Computed values

V_Ga near the SiO2/(1-100)-oriented GaN interface, in GaN, 4.3 Å from interface 2, bonded to 4 N atoms
functional: r2SCAN
remark: one site in one model; a metastable level in HSE06; the defect moves or rebonds away from this site; not converged with the cell's size; the same calculation in HSE06 missed its lab check
+3/+2 trap level above the GaN valence band edge: 0.50 eV
+2/+1 trap level above the GaN valence band edge: 0.31 eV

H interstitial defect near the Al2SiO5–GaN(0001) interface, a-Al2SiO5 on N-face GaN(000-1), interface 2, 2.3 Å into the a-Al2SiO5, 2 O neighbours for q = +1, 1 Al for q = -1
functional: r2SCAN
remark: one site in one model; the same calculation in HSE06 missed its lab check
+1/-1 trap level above the GaN valence band edge: 2.05 eV

S-decorated V_O near the interface between Al2O3 and GaN(0001), 0.8 Å deep in a-Al2O3 on Ga-face GaN (0001), interface 1
functional: r2SCAN
remark: one site in one model; a metastable level in HSE06; includes a wider rearrangement of the stack; the same calculation in HSE06 missed its lab check
+2/+1 trap level above the GaN valence band edge: 0.48 eV

Ga vacancy near the interface of coherently strained Al0.5Ga0.5N on GaN(0001), 1.6-Å depth in GaN relative to interface 2, (000-1) (N-polar) GaN face adjoining Al0.5Ga0.5N, bonded to 4 N atoms
functional: TASK
remark: one site in one model; a metastable level in HSE06; a broken-symmetry spin state; the same calculation in HSE06 missed its lab check
+1/0 trap level above the GaN valence band edge: 0.04 eV

V_N carrying 2 extra H atoms near the Si3N4 interface with the polar faces of GaN, interface 1 (Si3N4 on Ga-polar GaN(0001)), 1.4 Å into the GaN
functional: TASK
remark: one site in one model; one charge is only metastable; its depth differs with its charge; the same calculation in HSE06 missed its lab check
+1/0 trap level above the GaN valence band edge: 3.21 eV

Ga vacancy near the interface of coherently strained Al0.25Ga0.75N on GaN(0001), 1.6 Å into Al0.25Ga0.75N from interface 1, Ga-face (0001) GaN against Al0.25Ga0.75N, site bonded to 4 N
functional: HSE06
remark: one site in one model; a metastable level; the defect moves or rebonds away from this site; this method missed its lab check
+3/+2 trap level above the GaN valence band edge: 1.00 eV
(+3/+2) charge transition level below the CBM of GaN: 2.21 eV
+3/+2 trap level above the Al0.25Ga0.75N valence band edge: 1.20 eV
(+3/+2) charge transition level below the CBM of Al0.25Ga0.75N: 2.51 eV

H interstitial defect near the HfO2–GaN(0001) interface, depth 2.4 Å in GaN from interface 2 (N-polar (000-1) GaN/HfO2), q = +1: bonded to 1 N, q = -1: bonded to 3 Ga
functional: TASK
remark: one site in one model; its depth differs with its charge; the same calculation in HSE06 missed its lab check
+1/-1 trap level above the GaN valence band edge: 3.03 eV